Crystal  Symmetry  Theory  Result
PbMnBr6  P-31m, no. 162  r2SCAN+U+rVV10  mean Bader charge (Pb) 1.19 e; mean Bader charge (Mn) 1.43 e; mean Bader charge (Br) -0.44 e
NaTlPuBr6  P-31c  HSE06 hybrid DFT  calculated least direct gap 1.35 eV
ScHfGa2  P4/mmm, no. 123  r2SCAN meta-GGA  mean Bader charge (Sc) 1.30 e; mean Bader charge (Hf) 0.96 e; mean Bader charge (Ga) -1.13 e
MgNiSi3  Cmmm, no. 65  r2SCAN meta-GGA  interband ε2 (0.5 eV) 43; interband ε2 (0.75 eV) 29; interband ε2 (1 eV) 26; interband ε2 (1.25 eV) 20; interband ε2 (1.5 eV) 14; interband ε2 (2 eV) 15
CsTmS2  P63/mmc, no. 194  r2SCAN+rVV10  hole mass (in the ab plane) 0.81 m_e; hole mass (along c) 10 m_e
Rb2PbZnO4  I-4, no. 82  r2SCAN meta-GGA  field gradient Vzz (O) 12.0 ×10²¹ V/m²; field gradient's asymmetry (O) 0.24; quadrupole coupling size (O) 7.41 MHz; highest NQR line (O) 2.20 MHz
LaMg4Ag2  P42/mnm, no. 136  r2SCAN meta-GGA  wavelength (dip in reflectance) 740 nm; reflectance (dip in reflectance) 68 %
Li3Ce2USe6  C2/m, no. 12  r2SCAN shifted to the HSE06 gap  refractive index at 589 nm (along b) 2.40; refractive index at 589 nm (at 3° from a) 2.43; refractive index at 589 nm (nearly perpendicular to the ab plane) 2.48